Calculated properties

* TaNbNi₃ (P2₁/m, No. 11), 2/2 superlattice: r2SCAN mean distance from Ta to its 10 nearest neighbours 2.675 Å, mean distance from Nb to its 10 nearest neighbours 2.678 Å